First-principles data

| crystal | space group | case | method | remark | result |
|---|---|---|---|---|---|
| N at the coincidence interface of Rh(111) with bcc Ta(110) | - | one solute atom per 0.75 nm², matched at 6:5 surface cells, rotated by 19.5°, Ta strained by -0.4% and -2.4% | PBEsol | the same calculation in r2SCAN missed its lab check; an idealized interface, with no sites tried inside the Ta; the conductor would break within itself first | Rice-Wang embrittlement energy per solute atom, signed negative for embrittlers and positive for cohesion enhancers, solute ending up on the Rh fracture surface 1.32 eV |
| AlN | P63mc | cleavage through a sheet of Cd on Al sites in the (10-10) plane, wurtzite structure, 1.62 Cd per nm² or 1 per 4 primitive cells of the plane, neutral cell, cut between atomic planes 1.79 Å apart, with Al and N outermost on both sides | r2SCAN+rVV10 on r2SCAN geometries | not checked against measurements | W_sep(with Cd) − W_sep(pure) per Cd atom for rigid cleavage -1.96 eV; peak cohesive stress in unrelaxed cleavage, approximated by the stress at r2SCAN's peak-stress opening 42.1 GPa; relative change in peak traction compared with the pure crystal, estimated at the r2SCAN peak opening -7.2 % |
| first transition state in the aqueous cleavage of the Si-C bond of Si(OH)F2-CH3 (a cluster model of a low-k organosilicate) by OH⁻ with N(CH3)4⁺ | - | 3 further explicit waters, etchant at 1 mol/L, its parts already together, associative path; at this point: Si-O forms and 2 H transfers | B3LYP-D4/C-PCM | - | silicon–carbon separation along the bond to the leaving group 1.855 Å; abs(ν_imag) 124 1/cm; interatomic distance r(Si-O) for the developing bond 2.182 Å; angle between the incoming and leaving groups at the reaction center 85 ° |
| single Sr atom on free-standing monolayer 1H-MoSe2 with a V_MoSe3 vacancy complex (one Mo and three neighbouring Se, cut from the upper face) | - | - | rev-vdW-DF2 on r2SCAN+rVV10 geometries | not checked against measurements; leaving the opening costs more | through-layer migration barrier for an atom landing on the upper face, relative to its landing site 1.28 eV; penetration barrier from below, relative to the landing site 1.29 eV; through-plane migration barrier across the sheet from the deepest site 1.57 eV |
| reaction ZrCp2Cl2* → ZrCpCl2* + (Cp)* on Si-terminated ZrSi2(021) (axes c < a < b) | - | - | rev-vdW-DF2 | the barrier may be far too high, as the path may not begin at the reactant's lowest pose; the saddle is mainly another motion than the bond's breaking | Zr-C bond length in the transition state (breaking bond) 2.50 Å; imaginary frequency of the transition state (magnitude, rigid slab) 39 1/cm; q_Bader(ads) at the TS -0.30 e; ΔZPE‡ (forward) -0.05 eV |
| SiH3OC(CF3)(CHC(CF3)(O)) adsorbed on Rh(100) | - | - | rev-vdW-DF2 | some starts fell apart, so it may be short-lived | ΔZPVE on adsorption -0.04 eV; q_ads (Bader) -0.77 e; Δφ on adsorption at 1.82 nm² per adsorbate -0.07 eV; largest harmonic frequency of the adsorbed species 3076 1/cm |
| oxygen vacancy in amorphous indium–tungsten–zinc oxide (In:W:Zn atomic ratio 3:1:2) | - | mean over sites | r2SCAN | a learned potential made the glass; not checked against measurements; the RPA puts such levels lower in energy; single trapped electrons weren't searched, and may be lower in hybrids; some of its traps are shallow in r2SCAN, and may ionise in a larger cell; at some sites another trap is over 1 eV lower | transition level (+2/0) below E_c 0.01 eV; (+2/0) charge transition level below the conduction band minimum, after any downhill hop in each charge state -0.05 eV |
| NiCl2(10-14) with one added NiCl2 unit | - | reaction Ni(NMe3)* + 2 Cl* → NiCl2(NMe3)(g) at the added Ni atom (originally bonded to 4 Cl), 1.44 nm² cell | HSE06-D3(BJ)//r2SCAN+rVV10 | not checked against measurements | E_des of the etch product 1.98 eV |
| InN (P63mc) with Ge on 2.78% of the In sites (8.9×10²⁰ cm⁻³) | - | periodic array of neutral dopants, at the undoped r2SCAN lattice, no spin-orbit coupling | TASK on r2SCAN geometries | not checked against measurements | rms electron–defect scattering matrix element of the dopant multiplied by supercell volume Ω, for q = 0.55 Å⁻¹ at 1.44 eV from the conduction band edge 40 eV Å³ |
| amorphous Ga-Zn oxide (Ga:Zn = 5:1) | - | O atom (bonded to 1 Ga and 2 Zn; 3.05 Å from the defect) at interstitial H (charge +1; as a hydroxyl; nearest metals Ga at 2.3 Å, Ga at 2.5 Å, Zn at 2.6 Å, Ga at 2.6 Å and Zn at 3.1 Å) | LAK on r2SCAN geometries | such values missed their lab check; a learned potential made the glass | C_Q(¹⁷O) 5.63 MHz |
| hexagonal Re | P6_3/mmc, no. 194 | unsupported (0001) film with a thickness of 1.34 nm, made, 6 atomic layers | RPBE on rescaled r2SCAN geometries | this method missed its lab check on elements' work functions | work function 4.75 eV |
| amorphous ZrF4 | - | reaction Zr(OCH3)* + 3 F* → Zr vacancy + ZrF3(OCH3)(g) at a top Zr atom (originally bonded to 6 F), 1.39 nm² cell | ωB97M-V//r2SCAN+rVV10 | not checked against measurements; one site of one small amorphous model | E_des of the etch product 3.31 eV |